First-principles data

Compound & Space group & Functional & Formation energy [eV/atom] \\
\hline
RbTmZnTe$_{3}$ & Cmcm, #63 & r2SCAN+rVV10 & -1.3 \\
Sr$_{2}$Pt$_{4}$CuP$_{3}$ & P$\bar{4}$m2, #115 & DFT (r2SCAN) & -0.8 \\
CrMn$_{2}$B$_{4}$ & Immm, #71 & DFT (r2SCAN) & -0.4 \\
Ni4GaSb12 & Im-3 & DFT (r2SCAN) & -0.1 \\
La$_{3}$MgAlTe$_{7}$ & P6$_{3}$, #173 & r2SCAN+rVV10 & -1.5 \\
Sr2NiAg & Amm2 & DFT (r2SCAN) & -0.1 \\
Ca$_{2}$Fe$_{6}$P$_{5}$ & I4/mmm, #139 & DFT (r2SCAN) & -0.6 \\
NpI$_{2}$Cl$_{3}$ & Imm2, #44 & r2SCAN+rVV10 & -1.4 \\
Ba$_{2}$Cu$_{2}$AlF$_{11}$ & P3$_{2}$, #145 & r2SCAN+U & -3.3 \\
Mg$_{3}$NiAg$_{2}$ & P4/mmm, #123 & DFT (r2SCAN) & -0.2 \\
Na$_{3}$NiPd$_{3}$O$_{8}$ & C2/m, #12 & r2SCAN+U & -1.1 \\
Y$_{2}$Ir$_{5}$B$_{2}$ & R$\bar{3}$m, #166 & DFT (r2SCAN) & -0.8 \\
Rb$_{3}$NaCr$_{2}$Cl$_{9}$ & P$\bar{3}$m1, #164 & r2SCAN+U+rVV10 & -1.9 \\
ScZrSn2 & P2/c & DFT (r2SCAN) & -0.6 \\
C$_{18}$H$_{8}$Mn$_{2}$O$_{6}$ & P2$_{1}$/c, #14 & r2SCAN+rVV10 & -0.2 \\
Ca$_{5}$MgSe$_{6}$ & C2/m, #12 & r2SCAN+rVV10 & -2.2 \\
Ba$_{2}$PtAu$_{6}$Zn & C2/m, #12 & DFT (r2SCAN) & -0.6 \\
RbKSb2S4 & C2 & r2SCAN+rVV10 & -0.9 \\
C$_{4}$H$_{5}$N$_{3}$O$_{5}$ & Cmc2$_{1}$, #36 & r2SCAN+rVV10 & -0.6 \\
Ba$_{2}$Zn$_{17}$ & R$\bar{3}$m, #166 & DFT (r2SCAN) & -0.2 \\
SrAg$_{2}$In$_{2}$ & I4/mmm, #139 & DFT (r2SCAN) & -0.3 \\
Rb$_{2}$SrU$_{2}$S$_{7}$ & I4/mmm, #139 & r2SCAN+rVV10 & -1.7 \\
C$_{4}$H$_{12}$AgNSe$_{5}$ & Cc, #9 & r2SCAN+rVV10 & -0.1 \\
MgGaIO$_{6}$ & P$\bar{3}$1c, #163 & DFT (r2SCAN) & -1.4 \\
Y$_{5}$ScAs$_{6}$ & C2/m, #12 & DFT (r2SCAN) & -1.8 \\
Ba$_{2}$YNbO$_{6}$ & Pn$\bar{3}$, #201 & DFT (r2SCAN) & -3.4 \\
LiSr$_{2}$ScSi$_{2}$ & Ibam, #72 & DFT (r2SCAN) & -0.6 \\
Li4Pm3TmTe8 & R-3m & r2SCAN+rVV10 & -1.5 \\
PtAgAu2Sn6 & P21/c & DFT (r2SCAN) & -0.1 \\
ScFe6Ge6 & Cmcm & DFT (r2SCAN) & -0.2 \\
RbNa2CrH6 & Pnnm & DFT (r2SCAN) & -0.2 \\
CsCuInCl$_{6}$ & C2, #5 & r2SCAN+U+rVV10 & -1.4 \\